{"formula": "H2O2 on clean GaN(10-10)", "case": "coverage 1.01 per nm², intact", "xc": "r²SCAN+rVV10", "remark": "at best metastable, as a reacted form is lower in r2SCAN+rVV10", "net Bader charge of the adsorbate [e]": -0.04, "vacuum level shift ΔE_vac due to adsorption [eV]": -0.21}
{"formula": "AsH3 on 1 ML Cl-capped Si(111) (one Cl atop each top Si)", "case": "coverage 0.87 per nm², intact", "xc": "r²SCAN+rVV10", "net Bader charge of the adsorbate [e]": 0.01, "vacuum level shift ΔE_vac due to adsorption [eV]": -0.01}
{"formula": "CF3CO on Ir(111) with 2.9 preadsorbed I atoms per nm²", "case": "1.03 nm² cell", "xc": "rev-vdW-DF2", "net Bader charge of the adsorbate [e]": -0.68, "adsorption-induced work function change [eV]": 0.40, "upper end of the adsorbate's harmonic vibrational spectrum [cm-1]": 1163}
{"formula": "CpHf(NMe2)3/Rh(111) (clean surface)", "case": "coverage 1.01 per nm², intact", "xc": "r²SCAN+rVV10", "remark": "partly dissociated, with a bond stretched by over 18%", "net Bader charge of the adsorbate [e]": 0.14}
{"formula": "SiH4 on Si-terminated TaSi2(10-12) with 15.7 F atoms per nm² preadsorbed", "case": "1.53 nm² cell", "xc": "rev-vdW-DF2", "remark": "the surface itself rearranges; the layer rearranges into a lower form than its reference; an adsorbed state may be short-lived; it may split as it lands; the layer has a lower arrangement that the search missed; the search may have missed a lower arrangement of the layer; may include a further rebuilding of the surface", "net Bader charge of the adsorbate [e]": 0.08, "adsorption-induced work function change [eV]": -0.27, "upper end of the adsorbate's harmonic vibrational spectrum [cm-1]": 2210}
{"formula": "InMe3 adsorbed on bare Ge(111), with adatoms and rest atoms (2×2)", "case": "coverage 0.60 per nm², intact", "xc": "r²SCAN+rVV10", "remark": "at best metastable, as a reacted form is lower in r2SCAN+rVV10", "net Bader charge of the adsorbate [e]": -0.14, "vacuum level shift ΔE_vac due to adsorption [eV]": 0.23}
{"formula": "freestanding WS2 monolayer with adsorbed WCl5", "case": "coverage 0.72 per nm², intact", "xc": "r²SCAN+rVV10", "net Bader charge of the adsorbate [e]": -0.02, "vacuum level shift ΔE_vac due to adsorption [eV]": -0.11, "absolute value of the Hirshfeld magnetic moment on the adsorbate [Bohr magnetons]": 1.00}
{"formula": "CH3C(CH2)CH3 on Al-terminated θ-CuAl2(001) with 8.2 preadsorbed N atoms per nm²", "case": "1.46 nm² cell", "xc": "rev-vdW-DF2", "remark": "the surface itself rearranges; the layer rearranges into a higher form than its reference, and a lower one may exist; the layer has a lower arrangement that the search missed; the search may have missed a lower arrangement of the layer; may include a further rebuilding of the surface", "net Bader charge of the adsorbate [e]": -1.41, "adsorption-induced work function change [eV]": -0.14, "upper end of the adsorbate's harmonic vibrational spectrum [cm-1]": 2972}